Calculated properties

Within harmonic transition-state theory on RPBE//rev-vdW-DF2, the dissociation of adsorbed Co(CO)3(NO) into adsorbed Co(CO)2(NO) and CO on mixed Co/Si-terminated CoSi(100) precovered with 20.5 cobalt atoms per nm² (1.17 nm² cell) (remark: an adsorbed state may be short-lived; it may split as it lands; may be too fast, as any rise to the separated fragments isn't counted) is found to have a log10 k_f(200 °C) in s⁻¹ of 12.9, a log10 k_f(300 °C) in s⁻¹ of 13.0 and a log10 k_f(400 °C) in s⁻¹ of 13.0.
Within G0W0@ωB97X-D3(BJ)//ωB97X-D3(BJ), gaseous WO2I (name: iododioxotungsten) (remark: not checked against measurements) is found to have a binding energy of occupied level 1, counted from the highest, with levels of like energy grouped of 9.7 eV, a binding energy of occupied level 2, counted from the highest, with levels of like energy grouped of 10.9 eV, a binding energy of occupied level 3, counted from the highest, with levels of like energy grouped of 11.1 eV, a binding energy of occupied level 4, counted from the highest, with levels of like energy grouped of 11.8 eV, a binding energy of occupied level 5, counted from the highest, with levels of like energy grouped of 11.9 eV and a binding energy of occupied level 6, counted from the highest, with levels of like energy grouped of 12.1 eV.
Within GGA-PBEsol, the band of the C-H stretch of CH3 bonded to Ru and Si (the lower in wavenumber of 2 such; 2 modes per cell) at the reacting site after the step SiHMe3 → SiMe3* + H* on bare ruthenium (0001) substrate (1.0 nm² cell) (remark: the product may have lower forms) is found to have an average interatomic distance in the bonds that stretch of 1.155 Å.
Ta(C3H4O3)(OH)4⁻ (aq) (distorted octahedral, singlet, ligand bound by 1 alcohol O and 1 carboxyl O; ligand, in any protonation state: L-lactate) was studied in ωB97M-V/SMD//B3LYP-D4 with no outer waters, where its Ta partial atomic charge (IAO) equals 1.97 e, its intrinsic atomic orbital charge on the L-lactate ligand equals -1.13 e, its average intrinsic atomic orbital (IAO) charge per OH ligand equals -0.46 e and its maximum hydrogen IAO charge equals 0.406 e.